According to hybrid DFT (HSE06), PtNiSi (space group P42/mmc) (remark: without LO-TO splitting) has a top zone-centre optical mode of 438 cm⁻¹.